When a regular In-O bond near the interface of amorphous HfO2 on amorphous In3GaZn2O8 (2.3 Å into the amorphous In3GaZn2O8 from interface 1, total charge 0, reaction: among the atoms of In-O + HF, a step that breaks O-H and forms O-H) is calculated with r2SCAN+rVV10 (remark: one path at one site in one model; a more direct path may be much lower; not checked against measurements), the forward barrier is 1.51 eV and the reverse barrier is 1.11 eV. We ran LAK on r2SCAN geometries on an O atom (bonded to 2 Ga and 1 Zn; 1.69 Å from the defect) at interstitial H (charge -1; as a hydroxyl; nearest metals Zn at 2.4 Å, Zn at 2.4 Å, Zn at 2.5 Å, In at 2.7 Å and Ga at 2.8 Å) in amorphous InGaZnO4 (remark: such values missed their lab check; a learned potential made the glass; metals trap two of the electrons, and in HSE06 such forms are almost never as stable as charge +1; includes a lasting rearrangement of the glass; the sign means little, as η is near 1) and found that its quadrupole coupling C_Q of ¹⁷O is -3.57 MHz. When LaNiSn in Pnma (r2SCAN structure, axes b < c < a) is calculated with r2SCAN meta-GGA, the ballistic conductance per area (across the (111) plane) is 0.330 ×10¹⁵ S/m². When randomly placed interstitial O atoms in PtSi in Pnma (6.0 per 100 lattice sites) is calculated with LDA on PBEsol geometries (remark: the perfect host distorts too; many defects may have changed form on relaxing), the density of states at the Fermi level is 0.24 states/(eV atom). When planar-constrained hexagonal h-Ga0.75Sc0.25N with 12.5% of the cations replaced by Y (zero stress, one Ga30Sc12Y6N48 special quasirandom structure (SQS)) is calculated with r2SCAN+rVV10, the effective coordination number of N is 4.0 and the mean bond length of N is 2.051 Å. We ran r2SCAN meta-GGA on an In atom (bonded to 6 O; to 5 O without the defect; 2.70 Å from the defect) at interstitial H (charge -1; as a hydroxyl; nearest metals Ga at 2.4 Å, In at 2.5 Å, Ga at 2.6 Å, In at 2.6 Å and In at 2.7 Å) in a-InGaO (In:Ga = 2:1) (remark: not checked against measurements; a learned potential made the glass; metals trap two of the electrons, and in HSE06 such forms are almost never as stable as charge +1; without the cell's charged background, about 0.2 eV higher per unit of positive charge; with the core hole its sign may differ) and found that its initial-state In 1s binding-energy shift (relative to its element's mean in the defect-free film) is -0.32 eV and its initial-state In 1s binding-energy shift (relative to the same atom without the defect) is -0.04 eV. When a Ti atom (bonded to 1 F at 1.98 Å and 5 N at 1.99 to 2.13 Å; bonded to the added F; 0.4 Å into the electrode from the electrode's outer plane) at F on O's site (1.6 Å into the monoclinic HfO2(010) from the electrode's outer plane) in a stack of monoclinic HfO2(010) between TiN(001) electrodes with 7.5 more O per nm² is calculated with LAK ΔSCF on r2SCAN geometries (remark: atoms' shifts narrowly missed their lab check; one small model of the interface), the core-level Ti 2p3/2 binding energy (from the Fermi level, calibrated to one measured line) is 455.48 eV and the core-level Ti 2p binding-energy shift (relative to the mean line inside the electrode without the defect) is 0.45 eV. When an isolated pair of neutral Li and S atoms (lowest electronic state found, relative to the separate atoms) is calculated with scalar-relativistic MP2 (remark: not checked against measurements; less sure, as one determinant describes the pair poorly), the interaction energy (0.2 Å apart) is 1197.9 eV.